{"compound": "Pd2BiO4", "space_group": "P-1", "method": "TM", "density of states within about 0.4 eV of the Fermi level [states/eV per atom]": 0.224}
{"compound": "TiAgIn", "space_group": "C2/m", "system": "(1 0 0) facet, 14.3 Å film", "method": "PBEsol+DMFT", "largest lasting moment of a d shell in the paramagnet [μB]": 0.843, "largest instantaneous moment of a d shell [μB]": 1.820, "mass enhancement of the quasiparticles": 1.700}
{"compound": "Hf3Ti2Se8Te2", "system": "Cl substituting for Se (site 1 of 8) in a sheet, 1 in 16", "method": "r2SCAN", "calculated gap between filled and empty levels [eV]": 0.000}
{"compound": "CsRbSn2O3", "space_group": "R-3m", "system": "sulfur-for-oxygen substitution (S_O), 1 in 12", "method": "AM05", "calculated widest gap near the Fermi level [eV]": 1.018, "calculated gap between filled and empty levels [eV]": 1.018}
{"compound": "La6IrTe2", "space_group": "P-62m", "method": "LDA", "density of states within about 0.4 eV of the Fermi level [states/eV per atom]": 0.975}
{"compound": "LaCrAs2", "space_group": "R-3m", "system": "(11-20) facet, 6.0 Å film", "method": "r²SCAN+rVV10", "density of states within about 0.2 eV of the Fermi level [states/eV per atom]": 0.508, "spin polarisation near the Fermi level [%]": 55.84, "largest spin moment on one atom [μB]": 3.496}
{"compound": "Ta2MoZn", "space_group": "P4/mmm", "system": "neutral zinc on the tantalum site (Zn_Ta), 32-atom cell, from the pure elements", "method": "r2SCAN", "formation energy [eV]": 1.12}
{"compound": "W3Se4STe", "space_group": "P1", "method": "HSE06+D3", "density [g/cm³]": 9.130, "mean distance to the nearest neighbour [Å]": 2.481, "lattice constant a [Å]": 5.683, "lattice constant b [Å]": 5.684, "lattice constant c [Å]": 6.947, "mean distance from S to its 3 nearest neighbours [Å]": 2.392}
{"compound": "C11b Cr2Al", "space_group": "I4/mmm", "system": "Cd substituting for Al, 1 in 9", "method": "vdW-DF3-opt2", "density of states within about 0.4 eV of the Fermi level [states/eV per atom]": 0.788}
{"compound": "ZrGaAl2", "space_group": "I4/mmm", "method": "PBEsol+SOC", "density of states within about 0.4 eV of the Fermi level [states/eV per atom]": 0.331}
{"compound": "Bi4CN35", "space_group": "P1", "method": "r²SCAN+D4", "largest spin moment on one atom [μB]": 0.245}
{"compound": "CsAg2Cl3", "space_group": "Cmcm", "method": "r2SCAN", "density [g/cm³]": 4.091, "mean distance to the nearest neighbour [Å]": 2.734, "lattice constant a [Å]": 9.919, "lattice constant b [Å]": 13.03, "lattice constant c [Å]": 5.716, "mean distance from Cl to its 2 nearest neighbours [Å]": 2.597}
{"compound": "chalcopyrite CdSnAs2", "space_group": "I-42d", "system": "Gd substituting for Cd, 1 in 8", "method": "PBEsol", "lattice constant a [Å]": 6.165, "lattice constant c [Å]": 12.03, "mean distance from the doped site to its 4 nearest neighbours [Å]": 2.791, "change in volume per atom [%]": 2.165}
{"compound": "ScNbB3", "space_group": "Cmcm", "system": "neutral vacant boron site (Va_B) (site 1 of 3), 50-atom cell", "method": "r2SCAN", "density of states within about 0.4 eV of the Fermi level [states/eV per atom]": 0.301}
{"compound": "BaTiRhP2", "space_group": "I-4m2", "system": "(1 0 0) facet, 3.9 Å film", "method": "PBEsol", "density of states within about 0.2 eV of the Fermi level [states/eV per atom]": 0.742}
{"compound": "ordered CuAlS0.5Te1.5", "space_group": "C2", "method": "MACE-MPA-0 (machine-learned potential)", "shear modulus (Hill average) [GPa]": 23.44, "Young's modulus (Hill average) [GPa]": 61.38, "Poisson's ratio (Hill average)": 0.309, "longitudinal speed of sound in a polycrystal [km/s]": 4.200, "transverse speed of sound in a polycrystal [km/s]": 2.207, "elastic Debye temperature [K]": 249.0}